Calculated properties

Q: What does hybrid DFT (HSE06) give for a Cl-for-Te substitution in rhombohedral antimony telluride (R-3m) (3a site, CN = 6 (Sb), d_avg = 3.17 Å)?
A: The minimum Cl–Sb interatomic distance in charge state +1 is 3.18 Å and the displacement of Cl from the lattice site in charge state +1 is 0.02 Å.